{"formula": "the reaction BOC(CH3)(CHC(CH3)(O))* → acac* + B* on Ru(0001)", "case": "acac: acetylacetonate", "xc": "RPBE//rev-vdW-DF2", "barrier height from the adsorbed reactant to the transition state [eV]": 1.24}
{"formula": "CHCCH(a) → CHCC(a) + H(a) on the Mo(321) facet", "xc": "r²SCAN+rVV10//rev-vdW-DF2", "remark": "the same calculation in rev-vdW-DF2 missed its lab check", "barrier height from the adsorbed reactant to the transition state [eV]": 0.69}